DFT results

According to r2SCAN+rVV10, a gain peak (mostly the O-H stretch of OH bonded to Ru) in the infrared difference spectrum (after less before, reacting groups only, field normal to the surface, 20 cm-1 line width) of the step O-Ru(C5H5)* + H2O + H2O → O-Ru(OH)* + CpH + H2O (earlier: RuCp2 binds at O-H and loses Cp as CpH) on hydroxylated α-cristobalite SiO2(101) (single silanols, 4.9 OH/nm²) (lateral cell size 1.6 nm²) (remark: such values missed their lab check in r2SCAN+rVV10; the product may have lower forms) has a vibrational frequency in the harmonic approximation of 3818 cm^-1.